{"compound": "Zr-W compound ZrW2", "space_group": "Fd-3m", "method": "SCAN", "near-Fermi-level density of states (DOS, window half-width ≈ 0.2 eV) [states/eV per atom]": 0.433}
{"compound": "yttrium nitride Y2N3", "space_group": "P-3m1", "method": "LDA", "near-Fermi-level density of states (DOS, window half-width ≈ 0.2 eV) [states/eV per atom]": 1.215}
{"compound": "manganese cobalt indium nitride MnCo2InN", "space_group": "P4/mmm", "method": "PBEsol", "remark": "doubtful", "near-Fermi-level density of states (DOS, window half-width ≈ 0.2 eV) [states/eV per atom]": 1.183, "spin polarization near the Fermi level [%]": -43.21}
{"compound": "Ca-Rh compound Ca8Rh", "space_group": "Fm-3m", "method": "vdW-DF-cx", "remark": "doubtful", "near-Fermi-level density of states (DOS, window half-width ≈ 0.2 eV) [states/eV per atom]": 0.792}
{"compound": "tantalum zinc gallium carbide Ta4ZnGaC2", "space_group": "P-6m2", "method": "PBEsol", "near-Fermi-level density of states (DOS, window half-width ≈ 0.2 eV) [states/eV per atom]": 0.342}
{"compound": "Ti-Bi compound Ti2Bi", "space_group": "I4/mmm", "method": "AM05", "near-Fermi-level density of states (DOS, window half-width ≈ 0.2 eV) [states/eV per atom]": 1.233}
{"compound": "Y-Co-In compound Y3Co2In4", "space_group": "P-6", "method": "AM05", "near-Fermi-level density of states (DOS, window half-width ≈ 0.2 eV) [states/eV per atom]": 0.851}
{"compound": "VTa8", "space_group": "I4/mmm", "system": "on the lattice of VMo8", "method": "r²SCAN", "near-Fermi-level density of states (DOS, window half-width ≈ 0.2 eV) [states/eV per atom]": 1.139, "arithmetic mean of the Voigt and Reuss shear moduli [GPa]": 93.85, "Hill Young's modulus EH [GPa]": 256.3, "second-order elastic constant C11 [GPa]": 438.7, "second-order elastic constant C12 [GPa]": 259.4, "second-order elastic constant C13 [GPa]": 256.1}
{"compound": "In2SbAl2P5", "space_group": "I-4m2", "system": "in the In2GaAl2P5 lattice", "method": "r²SCAN+SOC", "near-Fermi-level density of states (DOS, window half-width ≈ 0.2 eV) [states/eV per atom]": 0.223}
{"compound": "Nb2S3Te", "system": "sheet", "method": "HSEsol", "near-Fermi-level density of states (DOS, window half-width ≈ 0.2 eV) [states/eV per atom]": 0.463}
{"compound": "gadolinium hydride GdH3", "space_group": "P63/mmc", "system": "ε_biax = +2% in the (0001) plane", "method": "HSE06", "near-Fermi-level density of states (DOS, window half-width ≈ 0.2 eV) [states/eV per atom]": 0.013, "largest atomic spin magnetic moment [μB]": 6.864}
{"compound": "zirconium tantalum nickel germanide ZrTaNi2Ge4", "space_group": "P4mm", "system": "[001], [100] shear strain component = +3.6%", "method": "LDA", "near-Fermi-level density of states (DOS, window half-width ≈ 0.2 eV) [states/eV per atom]": 0.763}
{"compound": "HfIr7", "space_group": "Fm-3m", "method": "MS2", "near-Fermi-level density of states (DOS, window half-width ≈ 0.2 eV) [states/eV per atom]": 0.723}
{"compound": "Al5NAs2Sb2", "space_group": "Cm", "system": "at a pressure of 2 GPa", "method": "PBEsol", "near-Fermi-level density of states (DOS, window half-width ≈ 0.2 eV) [states/eV per atom]": 0.105}
{"compound": "Ta-Ti compound TaTi2", "space_group": "Fd-3m", "method": "r²SCAN", "near-Fermi-level density of states (DOS, window half-width ≈ 0.2 eV) [states/eV per atom]": 1.346, "spin polarization near the Fermi level [%]": -13.84, "arithmetic mean of the Voigt and Reuss shear moduli [GPa]": 12.57, "Hill Young's modulus EH [GPa]": 36.60, "second-order elastic constant C11 [GPa]": 182.7, "second-order elastic constant C12 [GPa]": 117.4}
{"compound": "HfAgSi2", "space_group": "P4/nmm", "system": "on the lattice of HfCuSi2", "method": "MS2", "near-Fermi-level density of states (DOS, window half-width ≈ 0.2 eV) [states/eV per atom]": 0.349}
{"compound": "Zr2GeC MAX phase", "space_group": "P63/mmc", "system": "ε_biax = +1.5% in the (0001) plane", "method": "mTASK", "near-Fermi-level density of states (DOS, window half-width ≈ 0.2 eV) [states/eV per atom]": 0.353}
{"compound": "yttrium ruthenium silicide YRu3Si2", "space_group": "P6/mmm", "method": "PBEsol", "remark": "doubtful", "near-Fermi-level density of states (DOS, window half-width ≈ 0.2 eV) [states/eV per atom]": 0.925}
{"compound": "Sr-Au-Pb compound Sr2Au6Pb", "space_group": "Fm-3m", "method": "WC", "near-Fermi-level density of states (DOS, window half-width ≈ 0.2 eV) [states/eV per atom]": 0.317}
{"compound": "calcium nickel silicide CaNi3Si2", "space_group": "P6/mmm", "system": "ε_biax = -2% in the (10-10) plane", "method": "PBEsol", "near-Fermi-level density of states (DOS, window half-width ≈ 0.2 eV) [states/eV per atom]": 0.604, "elastic strain energy [meV per atom]": 10.59, "half-trace of the in-plane stress tensor (compression negative) [GPa]": -6.334}
{"compound": "Rh-Pd compound RhPd3", "space_group": "Pmmn", "method": "PBEsol+SOC", "remark": "doubtful: the run may have ended in a false, metastable or unconverged electronic or spin state", "near-Fermi-level density of states (DOS, window half-width ≈ 0.2 eV) [states/eV per atom]": 2.288, "largest atomic spin magnetic moment [μB]": 0.001}
{"compound": "TiRh", "space_group": "P4/mmm", "system": "+1.5% uniaxial strain along [001]", "method": "rSCAN", "remark": "doubtful: the average over energy may be far from the value at the Fermi level itself, and can even change the other way", "near-Fermi-level density of states (DOS, window half-width ≈ 0.2 eV) [states/eV per atom]": 1.175}
{"compound": "Sn3CdS4", "space_group": "Pm-3m", "system": "-2.4% biaxial strain in the (001) plane", "method": "revTPSS", "near-Fermi-level density of states (DOS, window half-width ≈ 0.2 eV) [states/eV per atom]": 0.149}
{"compound": "Zr-Pt compound Zr2Pt3", "space_group": "I4/mmm", "method": "r²SCAN", "near-Fermi-level density of states (DOS, window half-width ≈ 0.2 eV) [states/eV per atom]": 0.477}
{"compound": "Y3SiN", "space_group": "Cmcm", "system": "+0.5% biaxial strain in the (001) plane", "method": "PBEsol", "near-Fermi-level density of states (DOS, window half-width ≈ 0.2 eV) [states/eV per atom]": 0.912, "elastic strain energy [meV per atom]": 0.367, "half-trace of the in-plane stress tensor (compression negative) [GPa]": 0.776}
{"compound": "Sc-Ag-Ni-Ga compound ScAgNiGa", "space_group": "P-6m2", "method": "HSE06", "near-Fermi-level density of states (DOS, window half-width ≈ 0.2 eV) [states/eV per atom]": 0.356}
{"compound": "PtZn7Cd", "space_group": "Fmm2", "method": "HSE06", "near-Fermi-level density of states (DOS, window half-width ≈ 0.2 eV) [states/eV per atom]": 0.226}
{"compound": "Pu-Rh compound PuRh3", "space_group": "Pm-3m", "system": "ε_biax = +3.6% in the (111) plane", "method": "HSE06", "remark": "doubtful: the cells may be in different spin or electronic states, so their differences needn't come from the stated change", "near-Fermi-level density of states (DOS, window half-width ≈ 0.2 eV) [states/eV per atom]": 0.859, "mean Fermi velocity ⟨vF⟩ [10⁵ m/s]": 3.859, "elastic strain energy [meV per atom]": -31.35, "half-trace of the in-plane stress tensor (compression negative) [GPa]": 11.91}
{"compound": "zirconium lead cadmium carbide Zr4PbCdC2", "space_group": "P-6m2", "method": "r²SCAN", "near-Fermi-level density of states (DOS, window half-width ≈ 0.2 eV) [states/eV per atom]": 0.419}
{"compound": "hafnium molybdenum silicide Hf2MoSi2", "space_group": "C2/m", "system": "in the Hf2FeSi2 lattice", "method": "SOGGA", "near-Fermi-level density of states (DOS, window half-width ≈ 0.2 eV) [states/eV per atom]": 0.629}
{"compound": "V2AlC", "space_group": "R3m", "method": "SCAN", "near-Fermi-level density of states (DOS, window half-width ≈ 0.2 eV) [states/eV per atom]": 0.525, "mean Fermi velocity ⟨vF⟩ [10⁵ m/s]": 3.353}
{"compound": "A15 Nb3Au", "system": "uniaxially strained by +0.75% along [001]", "method": "PBEsol", "near-Fermi-level density of states (DOS, window half-width ≈ 0.2 eV) [states/eV per atom]": 1.440, "elastic strain energy [meV per atom]": 0.792, "σ (uniaxial, tension positive) [GPa]": 2.285}